Within r²SCAN, AlIn3Zn2O8 in R-3m, no. 166 is found to have a lowest zone-centre optic mode frequency (negative when imaginary) of 81.64 cm-1, a mean κ_lat (T = 300 K) of 12.87 W m-1 K-1, an in-plane (⊥ c) lattice thermal conductivity at 300 K of 12.46 W m-1 K-1, a lattice thermal conductivity κ_L along c at 300 K of 13.68 W m-1 K-1 and a mean phonon thermal conductivity κ_ph at 300 K, excluding phonon-isotope scattering of 12.96 W m-1 K-1.
Zr2VSe6 in P-31m, no. 162 was studied in r2SCAN+D3(BJ), where its mean atomic volume equals 24 Å^3/atom.
Within r²SCAN, GaLaOS2 in Pbcm, no. 57 is found to have a mean clamped-ion dielectric constant of 6.252 and a zero-frequency electronic refractive index (directional average) of 2.500.
gallium orthotantalate in I41md, no. 109 was studied in PBEsol, where its E_f equals -2.5 eV atom⁻¹.
Within PBEsol+D3, SrSnO3 in Cmcm (+0.8% uniaxial strain along [100]) is found to have a computed band gap E_g of 2.0 eV. In experiments on unstrained SrSnO3 (orthorhombic perovskite, Pnma), the band gap is 4.27 eV (indirect).
Zn3MgSe4 in R3m, no. 160 was studied in HSE06 (remark: without LO-TO splitting), where its ω_max(Γ) equals 319 cm-1.
Pd4GeSi in P4mm, no. 99 was studied in PBEsol (remark: without LO-TO splitting), where its ω_max(Γ) equals 413 cm-1.
InAg3Sr2 in Cm, no. 8 (under an applied pressure of 2 GPa) was studied in r²SCAN, where its lowest zone-centre optic mode frequency (negative when imaginary) equals 63.58 cm-1.
Pd3NbMg2 in P4/mmm, no. 123 (under biaxial strain of -1% in the (100) plane) was studied in r²SCAN (remark: without LO-TO splitting), where its ω_max(Γ) equals 301 cm-1.
W3CrV8 in C2/m, no. 12 was studied in r²SCAN, where its computed band gap E_g equals 0.0 eV.
NiBa2Ge in R3m, no. 160 was studied in PBEsol, where its C13 equals 2.92 GPa, its C33 equals 22.23 GPa, its C44 equals 1.42 GPa, its Drude plasma energy ħω_p averaged over directions equals 2.259 eV, its Drude plasma frequency for light polarized in the basal plane equals 2.514 eV and its ω_p ∥ c equals 1.636 eV.
tritin tetranitride in R-3m, no. 166 was studied in PBEsol (remark: without LO-TO splitting), where its ω_max(Γ) equals 636 cm-1.
Within MS1, CuKCl2 in I-42d, no. 122 is found to have a m_e* of 0.41 m0.
AlGaSc2N4 in P4/mmm, no. 123 (under an applied pressure of 3 GPa) was studied in HSE12, where its mean atomic volume equals 10 Å^3/atom.
Cd2K2SSe2 in C2/m, no. 12 was studied in optB88-vdW, where its mean atomic volume equals 30 Å^3/atom.
Within LDA, Pt3Se4Te2 in P3m1, no. 156 is found to have a D(E) averaged from about 0.2 eV below to about 0.2 eV above E_F of 0.336 states/eV per atom.